At the r²SCAN level, O2Y (C2/m) shows a shortest distance from Y to another atom of 2.245 Å.